Simulation summary

Within DFT-r2SCAN, scheelite-type EuWO4 is found to have a net moment of 1.17 μB/atom. Within DFT-r2SCAN, Sn3 Th2 Y3 in P63/mcm, hexagonal is found to have an energy of formation of -0.70 eV/atom. Ag1 F3 Ni1 in Pnma, orthorhombic was studied in DFT-r2SCAN, where its largest atomic moment equals 1.69 μB, its magnetisation equals 0.00 T and its lead of parallel spins over the best other order equals -82 meV per magnetic atom. Within derived from HSE06, and from the study of self-trapping (r²SCAN+rVV10, with the carrier's self-interaction removed), with any spin-orbit correction, Al1 Ca1 F4 H2 Na1 in P321, trigonal is found to have a theoretical band gap, with any spin-orbit shift, less the depth of the self-trapped hole's level of 2.04 eV. Within r²SCAN+rVV10, Li2MgB4C4 in P2/c is found to have a net moment of 0.00 μB/atom. Mo1 O10 Ti1 V2 in P21, monoclinic was studied in DFT-HSE06, where its theoretical band gap equals 3.06 eV. Within DFT-r2SCAN, O6 Tl2 W1 in Aea2, orthorhombic is found to have a shear modulus of 34 GPa and a Young's modulus of 91 GPa. Within DFT-r2SCAN, ordered In0.25Al0.75Sb in Pmc21, orthorhombic is found to have an energy above competing phases of 15 meV/atom.